According to Boltzmann equation in PET-MAD, on a structure that the potential relaxed and DFT didn't, GaN [P63mc] (temperature: 300, grain: 20) has a ratio of coherences' conductivity κC to total lattice thermal conductivity at room temperature (Boltzmann equation, machine-learned force field) of 0.07 %, a τ_4ph⁻¹/τ_tot⁻¹ for heat-carrying phonons at room temperature (machine-learned potential, Boltzmann equation) of 6.4 %, a mean free path above which phonons carry half of the heat at room temperature (Boltzmann transport, machine-learned potential) of 323.2 nm, a phonon thermal conductivity along a at room temperature from the BTE with MLIP force constants of 213.88 W/(m·K), a bb component of the lattice thermal conductivity tensor at room temperature (BTE with MLIP force constants) of 213.88 W/(m·K) and a c-axis κ_lat at room temperature from Boltzmann transport with a machine-learned force field of 213.34 W/(m·K). In experiments on GaN (wurtzite, P63mc), the thermal conductivity is 215 W/(m K) (in the basal plane, low defect density, natural isotopes) and the thermal conductivity is 225 W/(m K) (along c, low defect density, natural isotopes).
At the GGA-PBEsol level, tetragonal tin monophosphide shows a V/N of 21.7 Å^3/atom.
At the r²SCAN+rVV10 level, rhombohedral Mg3VS4 [#166] (remark: without scattering by spins) shows a phononic thermal conductivity κph parallel to the crystallographic a axis at room temperature from the BTE at the r2SCAN level of 10.90 W/(m·K), a phonon thermal conductivity along b at room temperature from r²SCAN Boltzmann transport calculations of 10.90 W/(m·K), a c-axis phonon thermal conductivity κph at room temperature (Boltzmann transport equation, r²SCAN meta-GGA) of 9.07 W/(m·K), a mean κ_lat at room temperature with no phonon–isotope scattering (r2SCAN phonon BTE) of 10.63 W/(m·K) and a r2SCAN Boltzmann-transport lattice thermal conductivity κl along the best-conducting direction at room temperature of 10.90 W/(m·K).
According to optB86b-vdW, orthorhombic Pd2Pt [#71] has a D_calc of 15.02 g/cm3, an energy relative to competing phases of 13 meV per atom and a density of states at the Fermi level of 2.26 per eV per atom.
At the r²SCAN level, Cd3SiP2S2 [P-4m2] shows a B0 of 70 GPa.
At the TASK level, tetragonal Be5SiAs2Se4 [#115] shows a calculated smallest vertical gap minus fundamental gap at the TASK level of 0.00 eV.
At the r²SCAN level, cubic Ge7Te8 [#225] shows a D_calc of 6.24 g/cm3, an energy relative to competing phases of 79 meV per atom, a cohesion energy of 3.00 eV per atom and a density of states at the Fermi level of 0.37 per eV per atom.
According to r²SCANh, rhombohedral CdGaPS [#160] has a calculated direct gap Eg^dir of 2.24 eV, a calculated Eg (with SOC) of 2.22 eV, a D_calc of 4.55 g/cm3 and an energy relative to competing phases of 41 meV per atom.
According to r²SCAN+rVV10, monoclinic Ga7AlSb4As4 [#3] has a total magnetic moment per atom of 0.00 μ_B/atom.
At the Boltzmann equation in PET-MAD, on a structure that the potential relaxed and DFT didn't level, monoclinic Cs5AlO4 [#14] (temperature: 300) shows an average lattice thermal conductivity at room temperature from the Boltzmann transport equation with a machine-learned potential of 0.42 W/(m·K), a largest principal value of the lattice thermal conductivity tensor at room temperature (machine learning interatomic potential, phonon BTE) of 0.45 W/(m·K), a MLIP-BTE phonon thermal conductivity at room temperature, minimised over all directions of 0.37 W/(m·K), a max/min LTC anisotropy at room temperature (MLIP-BTE) of 1.20, an orientation-averaged phonon thermal conductivity at room temperature excluding phonon-isotope scattering (BTE with MLIP force constants) of 0.42 W/(m·K) and an average phonon linewidth-to-frequency ratio at room temperature from the Boltzmann transport equation with a machine-learned interatomic potential of 6.75 %.
According to r²SCAN, orthorhombic BaZnBr4 [#52] has a D_calc of 4.31 g/cm3, an energy relative to competing phases of -4 meV per atom and a cohesion energy of 3.27 eV per atom.
According to r²SCAN, orthorhombic ZnBe2O3 [#44] (temperature: 300) has a r2SCAN Boltzmann-transport lattice thermal conductivity κl along the best-conducting direction at room temperature of 55.72 W/(m·K), a mean κ_lat at room temperature with no phonon–isotope scattering (r2SCAN phonon BTE) of 45.98 W/(m·K), a four-phonon (4ph) share of scattering among the phonons responsible for heat transport at room temperature from the Peierls–Boltzmann equation in r2SCAN of 3.6 %, a MFP below which phonons contribute 50% of κ_lat at room temperature (r²SCAN, BTE) of 152.7 nm, a phononic thermal conductivity κph parallel to the crystallographic a axis at room temperature from the BTE at the r2SCAN level of 55.72 W/(m·K) and a phonon thermal conductivity along b at room temperature from r²SCAN Boltzmann transport calculations of 36.96 W/(m·K).
At the r²SCAN+rVV10 level, orthorhombic MgIn3ON3 [#26] shows a total magnetic moment per atom of 0.00 μ_B/atom.
According to r²SCANh, LiNbO2F2 [Pc] has a V/N of 11.3 Å^3/atom.
At the r²SCAN+rVV10 level, the (11-20) face of cinnabar-type mercury telluride shows a γ_surf of 0.35 J/m2.
According to G0W0 with spin-orbit coupling, In7AlP8 [F-43m] has a calculated bandgap energy of 1.72 eV.